Calculated properties

Compound  Method  Remark  Adsorption energy from the free atom (negative if bound) [eV]
a single Ag adatom on Ta(100)  GGA-PBEsol  the same calculation in r2SCAN+rVV10 missed its lab check on metal adatoms  -3.276
one Zn atom adsorbed on a monolayer of h-BN  GGA-PBEsol  the same calculation in r2SCAN+rVV10 missed its lab check on metal adatoms  -0.049
a single Ta adatom on Cu(110) under 1.5% of biaxial compression  GGA-PBEsol  the same calculation in r2SCAN+rVV10 missed its lab check on metal adatoms; the adatom is metastable, as it's lower once it enters or rearranges the surface; the adatom is partly embedded, or the surface buckles under it  -6.126
lone C ad-atom on Mo(100)  GGA-PBEsol  not checked against measurements; probably depends on the cell's size  -9.784
lone Y ad-atom on Rh(111)  r2SCAN+rVV10  this method missed its lab check on metal adatoms; the slab's magnetism may be an artefact  -6.640
a single S adatom on Au(100)  RPBE  not checked against measurements  -3.236
a single Mo adatom on Pt(111) with a quarter monolayer of I  GGA-PBEsol  the same calculation in r2SCAN+rVV10 missed its lab check on metal adatoms; functionals disagree on its spin; the added element's arrangement is assumed  -6.302
a single Co adatom on fcc Co(111)  r2SCAN+rVV10  this method missed its lab check on metal adatoms  -4.119